According to DFT-r2SCAN, a substitutional lanthanum impurity at the barium site (La_Ba) in BaCuIr (space group No. 12) (1/12 substitution) has an electronic DOS in a window of about ±0.4 eV centered on the Fermi energy of 0.458 states/eV per atom.